Computed values

Q: What does r²SCAN give for CsSiBr3 (R3m, rhombohedral)?
A: The formation enthalpy is -1.13 eV per atom.

Task: estimate the r²SCAN+rVV10 result for magnesium selenide (P63/mmc, hexagonal).
Answer: atomic volume 24.3 Å^3/atom